Computed values

scalar-relativistic PBE0 predicts that the carbon–argon neutral-atom pair in isolation (lowest state found, referenced to the free atoms) (remark: not checked against measurements) has an interaction energy (0.1 Å apart) of 8153.9 eV, an interaction energy (0.125 Å apart) of 5740.8 eV, an interaction energy (0.15 Å apart) of 4258.2 eV, an interaction energy (0.2 Å apart) of 2573.1 eV, an interaction energy (0.25 Å apart) of 1655.5 eV and an interaction energy (0.3 Å apart) of 1106.3 eV.
HSE06 hybrid DFT predicts that polar o-HfO2 co-doped on the cation sublattice with Gd (3.12%) and Ta (3.12%) (zero pressure, one Hf30GdTaO64 SQS) has a mean static permittivity (at fixed strain) of 21.3, a static permittivity along the long axis a (at fixed strain) of 18.8, a static permittivity along b (at fixed strain) of 23.2 and a static permittivity along the polar axis c (at fixed strain) of 22.0.
optB88-vdW on rev-vdW-DF2 geometries gives an ordered monolayer of the silanetriol C12H12O3Si (O-H* + R-Si(OH)3 → O-Si(OH)2R* + H2O, R = biphenyl-4-yl) on α-quartz SiO2(0001) slab with a geminal hydroxyl coverage of 9.7 OH/nm² (packing density 4.87 molecules/nm², 2 per supercell) (remark: not checked against measurements; the silanes aren't cross-linked; includes a rearrangement of the surface) a reaction energy per molecule (from the uncoated surface and the gas, negative if favourable) of -1.24 eV.
scalar-relativistic MP2 gives the lanthanum–tungsten neutral-atom pair in isolation (energies in the center-of-mass system, classical scattering by the repulsive branch of the lowest state identified) (remark: not checked against measurements; less sure, as one determinant describes the pair poorly; far from CCSD(T), as second order isn't enough) a momentum-transfer cross section (at 300 eV) of 3.70 Å² and a momentum-transfer cross section (at 1000 eV) of 2.17 Å².
scalar-relativistic ωB97M-V predicts that the iron–copper neutral-atom pair in isolation (lowest state identified, atoms colliding head-on, vs. initial relative kinetic energy) (remark: not checked against measurements) has a distance of closest approach (at 1 eV) of 1.793 Å, a distance of closest approach (at 3 eV) of 1.660 Å, a distance of closest approach (at 10 eV) of 1.437 Å, a distance of closest approach (at 30 eV) of 1.203 Å, a distance of closest approach (at 100 eV) of 0.949 Å and a distance of closest approach (at 300 eV) of 0.728 Å.
PBE0-D3(BJ)//ωB97X-D3(BJ) predicts that the dipolar dissociation (DD) channel e⁻ + GeClBr3 → Br⁻ + [GeClBr2]⁺ + e⁻ (gas phase) (remark: not checked against measurements) has a thermochemical threshold energy at 0 K of 8.06 eV.
B3LYP-D4/C-PCM with no outer waters gives [CrCl(H2O)4]⁺ dissolved in water (square pyramidal, quintet) a bond length from Cr to Cl of 2.346 Å, a shortest bond length from Cr to water of 2.075 Å and a longest bond length from Cr to water of 2.367 Å.
r2SCAN meta-GGA gives an H atom (neighbours Ga at 1.67 Å (which has 4 O), Ga at 1.72 Å (4 O); nearest O at 2.49 and 2.55 Å) at an O vacancy holding two H (charge +2; as one H on metal and a hydroxyl; the missing O was bonded to 1 In and 2 Ga; nearest metals Ga at 1.6 Å, Ga at 2.0 Å, In at 2.6 Å, Ga at 3.2 Å and Ga at 3.3 Å) in amorphous phase of In-Ga-Zn-O with 1:4:1 cation stoichiometry (remark: such values missed their lab check, which had only other elements; a learned potential made the glass) a quadrupole coupling C_Q of ²H of 0.100 MHz and a field-gradient asymmetry η of 0.03.
PBE0-D3(BJ)//ωB97X-D3(BJ) predicts that the gas-phase ligand-exchange reaction IrH(CO)4 + Al(CH3)3 → Ir(CH3)(CO)4 + AlH(CH3)2 (remark: not checked against measurements) has a reaction enthalpy at 298 K of 75.9 kJ/mol.
r2SCAN meta-GGA predicts that substitutional C on the O site paired with H at an interstitial site in monoclinic gallium(III) oxide (charge +1, at a 3-fold site of O, C1 symmetry, local vibrational mode: the 2nd highest of 4, a bend or wag of H across its bond to O) has a harmonic wavenumber of 1363 cm-1, a harmonic wavenumber (80-site cell, one k-point) of 1362 cm-1, a harmonic wavenumber (D in place of the defect's H) of 986 cm-1 and a harmonic wavenumber (¹⁸O in place of ¹⁶O at an O 1.04 Å from the defect's H) of 1361 cm-1.
DD-PBE0 on HSE06 geometries gives an Al-site vacancy in 2H-aluminum nitride (charge -2, spin 1/2, about Cs symmetry, nucleus: Al with 4 N at 1.80 to 1.93 Å, 3.76 Å from the atom with the most spin, mean of 4 alike) (remark: the isotropic part lacks core polarization) an isotropic ²⁷Al hyperfine coupling a of -1.29 MHz and an axial ²⁷Al hyperfine coupling b (A∥ = a + 2b) of 0.33 MHz.
r²SCAN+rVV10 gives the reaction Al(PMe3)* + 3 F* → Al vacancy + AlF3(PMe3)(g) at a top Al atom (originally bonded to 5 F) on α-AlF3(11-20) (1.39 nm² cell) (remark: not checked against measurements) a desorption energy of the etch product of 4.40 eV.
a collision-limit estimate on PBE0-D3(BJ) predicts that the gas-phase reaction VOI3 → VOI2 + I (remark: not checked against measurements) has a log10 of an upper bound on the high-pressure rate constant in s⁻¹ (200 °C) of -2.8, a log10 of an upper bound on the high-pressure rate constant in s⁻¹ (300 °C) of 0.7 and a log10 of an upper bound on the high-pressure rate constant in s⁻¹ (400 °C) of 3.2.
DLPNO-CCSD(T)/CBS//B3LYP-D4 plus ωB97M-V/SMD solvation predicts that the wet chemical oxidation of the Si-Si bond of SiH(OH)2-SiH3 (Si cluster model) with aqueous H2O2 (extra explicit H2O: 3, etchant: 1 mol/L, reaction type: multistep oxidation) (remark: this method missed its lab check) has a Gibbs energy barrier at 25 °C (largest rise from the reactants or any minimum reached first) of 95.5 kJ/mol and a log10 of the Eyring rate per bond in s⁻¹ (25 °C, 1 mol/L of etchant) of -3.9.
PBE0-D3(BJ)//ωB97X-D3(BJ) predicts that the loss of Cl⁻ from SiCl3(OSiH3) on gas-phase electron attachment to leave neutral SiCl2(OSiH3) (remark: not checked against measurements) has a thermochemical threshold energy at 0 K of 1.18 eV.
r²SCAN+rVV10 predicts that HfCl4 adsorbed on a full inhibitor layer of bis(dimethylamino)dimethylsilane (bound by SiMe2(NMe2)2 + H* → SiC4H12N* + C2H7N; 1.4 per nm²) on Cu2O(100) with 5.6 bridging OH/nm² (model of native copper oxide) (lateral cell area: 1.43 nm²) has a shortest distance from the molecule's Hf to the surface's O of 2.29 Å, a height of the precursor's Hf above the undisturbed layer's top heavy atom of -1.3 Å and a net Bader charge of the adsorbed molecule of -0.12 e.
RPBE//r²SCAN+rVV10 gives the reaction SiH2Cl* → SiH2* + Cl* (decomposition of an adsorbed fragment; the group's Cl moves to a surface Si atom that is two bonds from its site, and its Si atom bonds to a surface Si atom that is bonded to its site) at neighbouring atoms of two dimers in one row (Si-SiH2Cl and Si-Cl) on otherwise clean Si(001)-2×1 (2.36 nm² cell) (remark: not checked against measurements) a reaction energy (to the product, at the best site found) of -0.89 eV.
r²SCAN+rVV10 gives the short-circuited TiN(111)/wz-Al0.67Sc0.33N(0001)/TiN(111) heterostructure with each electrode terminated by its Ti plane (8 cation planes thick, ordered alloy with zigzag chains of the rarer cation, rock-salt TiN strained to fit the film, abrupt single-domain model, with 1/3 N removed for each outermost cation at its top interface, polarized away from the top interface, planes counted from the interface that the polarization points away from) (remark: not checked against measurements; the electrode is strained by up to 5.6%) a mean cation Bader charge in cation plane 1 of 1.47 e, a mean cation Bader charge in cation plane 2 of 2.22 e, a mean cation Bader charge in cation plane 3 of 2.23 e, a mean cation Bader charge in cation plane 4 of 2.23 e, a mean cation Bader charge in cation plane 5 of 2.22 e and a mean cation Bader charge in cation plane 6 of 2.22 e.
r2SCAN meta-GGA predicts that a freestanding 1.17-nm-thick (001)-oriented thin film of molybdenum disilicide (I4/mmm, No. 139) (slab of 9 atomic planes cleaved to leave Si 1.29 Å above the underlying Mo plane on each face, conduction along [010] at 300 K) (remark: not checked against measurements) has a ballistic conductance per width of 3.39 G₀/nm, a ballistic conductance per cross-sectional area of 0.224 ×10¹⁵ S/m², a ratio to the bulk's ballistic conductance per area of 2.07 and a ratio to the bulk's conductivity (at the same constant relaxation time) of 1.86.
vdW-DF2 predicts that CH3F adsorbed on the Ru(0001)(2×2)-O surface with O in hcp hollows at 1/4 ML (undissociated, 0.99 molecules/nm²) (remark: not checked against measurements) has an adsorption energy (negative if bound) of -0.44 eV.
r2SCAN meta-GGA gives wurtzite AlN with 33.3% Y on the cation sublattice ((0001) thin film under -1% biaxial strain, one quasirandom Al32Y16N48 supercell) (remark: not checked against measurements) a static permittivity perpendicular to c (at fixed strain) of 10.33 and a static permittivity along c (at fixed strain) of 13.24.
ωB97M-V//ωB97X-D3(BJ) gives the gas-phase dissociation MoO2(NMe2)2 → MoO2(NMe2) + NMe2 (remark: not checked against measurements) a bond dissociation energy at 0 K of 3.25 eV.
harmonic transition-state theory on r²SCAN+rVV10//rev-vdW-DF2 predicts that the reaction MoO2I2* + H* → MoO2I* + HI* on Mo(321) (remark: the same calculation in rev-vdW-DF2 missed its lab check on barriers; only an estimate, as no saddle converged) has a log10 of the forward rate constant in s⁻¹ (200 °C, per site at unit coverages) of -13.5, a log10 of the forward rate constant in s⁻¹ (300 °C, per site at unit coverages) of -8.7 and a log10 of the forward rate constant in s⁻¹ (400 °C, per site at unit coverages) of -5.4.
r²SCAN ΔSCF on r²SCAN+rVV10 geometries gives a C atom (in C5H13O2Si; bonded to 3 H and C) of the adsorbed product of the step O-H* + Si(nPr)(OMe)3 → O-Si(nPr)(OMe)2* + MeOH on OH-terminated m-HfO2(-111) (terminal OH: 2.3 nm⁻², bridging OH: 2.3 nm⁻²) (adsorbed at an areal density of 0.76/nm²) (remark: not checked against measurements; the product may have lower forms) a core-level C 1s binding-energy shift (relative to C bonded to 3 H and C in gaseous Si(nPr)(OMe)3) of -0.51 eV, an initial-state part of the C 1s shift (relative to C bonded to 3 H and C in gaseous Si(nPr)(OMe)3) of 0.21 eV and a final-state (screening) part of the C 1s shift (relative to C bonded to 3 H and C in gaseous Si(nPr)(OMe)3) of -0.72 eV.